monoclinic strontium superoxide in P2/m
functional: DFT-r2SCAN
a: 3.444 angstrom
lattice parameter b: 3.493 angstrom
calculated density: 3.384 g/cc
angle β between the conventional lattice vectors a and c: 96.61 °

scheelite zirconium orthogermanate, under biaxial strain of -1.5% in the (001) plane
functional: DFT-HSE06
a: 4.789 angstrom
unit cell dimension c: 10.70 angstrom
calculated density: 6.169 g/cc
mean distance to the closest neighbouring atom: 1.816 angstrom
shortest O–X distance (X in the first shell): 1.757 angstrom
d<sub>max</sub> from O to its first coordination shell: 1.757 angstrom
experiment: unstrained ZrGeO4 (scheelite type, I41/a): a = 4.87, c = 10.57 Å

A15 Nb<sub>3</sub>Si in Pm-3n
functional: DFT-r2SCAN
a: 5.098 angstrom
calculated density: 7.689 g/cc
mean distance to the closest neighbouring atom: 2.624 angstrom
shortest Si–X distance (X in the first shell): 2.850 angstrom
d<sub>max</sub> from Si to its first coordination shell: 2.850 angstrom
experiment: a = 5.12 Å (A15, metastable, made by explosive compression); Nb3Si (Ti3P type, P42/n): density 7.53 g/cm³

tetragonal PbSr<sub>4</sub>S<sub>5</sub> in I4/mmm
functional: DFT-r2SCAN
a: 4.263 angstrom
unit cell dimension c: 30.17 angstrom
calculated density: 4.349 g/cc
mean distance to the closest neighbouring atom: 3.006 angstrom

orthorhombic ordered In<sub>0.25</sub>Al<sub>0.75</sub>As in Amm2
functional: DFT-HSE06
a: 4.092 angstrom
lattice parameter b: 8.185 angstrom
unit cell dimension c: 11.57 angstrom
calculated density: 4.248 g/cc
mean distance to the closest neighbouring atom: 2.478 angstrom
average bond length from Al to its 4 closest atoms: 2.477 angstrom

trigonal Zr<sub>3</sub>Se<sub>2</sub>Te<sub>4</sub> in P-3m1
functional: rVV10
a: 3.934 angstrom
unit cell dimension c: 19.77 angstrom
calculated density: 5.901 g/cc
mean distance to the closest neighbouring atom: 2.867 angstrom

tetragonal barium tungsten oxide, external pressure of 1.5 GPa
functional: DFT-r2SCAN
a: 5.610 angstrom
unit cell dimension c: 12.55 angstrom
calculated density: 6.477 g/cc
mean distance to the closest neighbouring atom: 1.938 angstrom
shortest W–X distance (X in the first shell): 1.782 angstrom
d<sub>max</sub> from W to its first coordination shell: 1.782 angstrom
experiment: BaWO4 (scheelite, I41/a) at ambient pressure: a = 5.614, c = 12.715 Å (303 K, X-ray powder diffraction); BaWO4 (tetragonal, I41/a) at ambient pressure: density 6.4 g/cm³

tetragonal ordered AlAs<sub>0.8</sub>Sb<sub>0.2</sub> in I-4, under uniaxial strain of +0.8% in the [001] direction
functional: DFT-r2SCAN
a: 9.106 angstrom
unit cell dimension c: 5.824 angstrom
calculated density: 3.826 g/cc
mean distance to the closest neighbouring atom: 2.482 angstrom
shortest As–X distance (X in the first shell): 2.463 angstrom
d<sub>max</sub> from As to its first coordination shell: 2.476 angstrom